{"compound": "orthorhombic Hf0.5Zr0.5O2 capacitor with TiN(111) electrodes", "system": "Ti atom (bonded to 5 N at 2.04 to 2.13 Å and 1 O at 2.24 Å; bonded to the added O; 2.3 Å into the electrode from the electrode's outer plane that the polarization points away from) at O on N's site (3.5 Å into the electrode from the electrode's outer plane that the polarization points towards) in a stack", "method": "r2SCAN ΔSCF", "remark": "atoms' shifts narrowly missed their lab check; one small model of the interface; the stack's own moments are left out", "Ti 2p3/2 BE (vs. EF, calibrated to one measured line) [eV]": 455.05, "Ti 2p XPS chemical shift from the mean line of the electrode interior in the defect-free stack [eV]": -0.07}